First-principles data

compound	space group	method	volume [Å³/atom]
RuNbO4	Cmmm	r2SCAN+rVV10	11.2
orthorhombic Sc6Fe2Tl	Immm	r2SCAN	21.0